Calculations on a substitutional O impurity at the N site in Ca3GaN (Pm-3m) (1 out of 7) with hybrid DFT (HSE06) (remark: doubtful: it includes the strain energy of another functional's geometry) yield a substitution energy of -4.2 eV. With MEAM (force field), we obtain for the (001) surface of Ni2Cu13 (P-1) (13.9 Å film) a surface energy of 1.6 J/m2. Calculations on the (010) surface of Sn5BiSe6 (C2/m) (6.2 Å film) with HSE12 (remark: doubtful) yield a density of states within about 0.2 eV of the Fermi level of 0.182 states/eV per atom. Calculations on SbP5 (P2_1/m) with DFT (PBEsol) yield an elastic Debye temperature of 337.4 K. Calculations on Cd3ZnS3Se(0 1 0) (Cm) (d_slab = 8.1 Å) with hybrid DFT (HSE06) yield an electron affinity of 3.8 eV. With HISS, we obtain for Zn2Ge3O8(1 0 0) (C2/m) (d_slab = 4.8 Å) an electron affinity of 2.4 eV. Calculations on Sc8Hf2Zr (P-1) with DFT (r2SCAN) yield a formation energy of 0.1 eV/atom. With SOGGA, we obtain for a neutral B interstitial in ZrCuAl (P-6m2) (36-atom cell, from the pure elements) (remark: doubtful: it includes the strain energy of another functional's geometry) a formation energy of 0.0 eV.